| Compound | Space group | Method | Energy by which the lowest direct gap exceeds the band gap with the DD-r2SCANH functional [eV] |
|---|---|---|---|
| half-Heusler ZrPtSn | - | DD-r²SCANH with spin-orbit coupling | 0.97 |
| rutile GeO2 | - | DD-r²SCANH with spin-orbit coupling | 0.00 |
| Mg3WN4 | Pmn21 | DD-r²SCANH with spin-orbit coupling | 0.08 |
| Pb2TeO5 | C2/c | DD-r²SCANH with spin-orbit coupling | 0.28 |
| LiBeN | P21/c | DD-r²SCANH | 0.27 |
| CoSbS | P213 | DD-r²SCANH with spin-orbit coupling | 0.23 |
| CaLu2O4 | Pnma | DD-r²SCANH with spin-orbit coupling | 0.00 |
| Si3P4 | I-42m | DD-r²SCANH | 0.21 |
| Bi2Si3O9 | P63/m | DD-r²SCANH with spin-orbit coupling | 0.00 |
| ordered CdTe0.75Se0.25 | Pmm2 | DD-r²SCANH with spin-orbit coupling | 0.00 |
| Cu2GaAlO4 | P-3m1 | DD-r²SCANH with spin-orbit coupling | 1.02 |
| ilmenite NaBiO3 | R-3 | DD-r²SCANH with spin-orbit coupling | 0.07 |